DFT results

r2SCAN gives Mg$_4$Zn$_{12}$SeS$_{15}$ in R3m, No. 160 a calculated density of 3.65 g/cc, a formation energy ΔE$_{cp}$ relative to the most competing phases of 21 meV atom⁻¹ and an E$_{coh}$ per atom of 3.34 eV atom⁻¹.

r2SCAN predicts that the (10-10) surface of Sc4SnN3 in P63/mmc has a specific surface energy of 1.4 J m⁻².

r2SCAN gives SmCu₂Si₂ in #139 a formation energy of -0.6 eV atom⁻¹.

r2SCAN+rVV10 gives OF$_2$ in Aea2, No. 41 a hole polaron level above the VBM of 0.46 eV and an E$_{ST}$(h⁺) of 0.133 eV.

r2SCAN+U predicts that infinite-layer SrCuO$_2$ has a maximum local moment m$_{max}$ of 0.54 μ_B and a J$_s$ of 0.00 T.

the study of a defect (r2SCAN+rVV10, along one configuration coordinate) gives Tl$_{\mathrm{Mg}}$ in MgCd$_3$S$_4$ in P$\bar{4}$3m, No. 215 a defect luminescence FWHM at 300 K of 0.44 eV and a defect Huang-Rhys factor S of 22.1.

HSE06 gives MgCr2S4 in Fd-3m a calculated minimum direct energy gap of 2.86 eV.

r2SCAN gives Sr$_4$FePtO$_8$ in Cmmm, No. 65 a shear modulus of elasticity of 53 GPa and a Young modulus of 140 GPa.